DFT results

When neutral B_i in cubic lanthanum hexaboride [Pm-3m] (supercell size: 28 atoms) is calculated with r²SCAN+rVV10, the density of states within about 0.4 eV of the Fermi level is 0.128 states/eV per atom. When S substituting for Se (next to 3 Nb) in NbMoSe4 [P-6m2] (1 in 16) is calculated with GFN1-xTB (tight binding) (remark: doubtful: it relaxed to a cell whose proportions differ from the given one's by over 8%), the density of states within about 0.4 eV of the Fermi level is 0.562 states/eV per atom.